Simulation summary

At the r²SCAN level, Re at the W(001)/TiN(001) coincidence interface (most stable site, one solute atom per 0.80 nm², matched at 8:9 surface cells, rotated by 45°, TiN strained by -0.2% and -0.2%) (remark: an idealized interface, with no sites tried inside the TiN) shows a shortest Re-N distance from the solute of 2.25 Å, a shortest Re-W distance from the solute of 2.53 Å, a shortest Re-Ti distance from the solute of 2.55 Å, a net Bader charge of the Re solute of -0.53 e and a Re solute Voronoi volume of 15.9 Å^3.